r2SCAN run on Rh5In4Sn (P4/mmm, No. 123) finished: density of electronic states at ε_F = 0.39 per eV per atom
r2SCAN run on ScRh2Ge (Cmcm) finished: density of electronic states at ε_F = 0.45 per eV per atom
r2SCAN run on SrMgCu10 (Pmmm, No. 47) finished: density of electronic states at ε_F = 0.30 per eV per atom
r2SCAN run on Hf3RhIrCuAl3 (P-6, No. 174) finished: density of electronic states at ε_F = 0.24 per eV per atom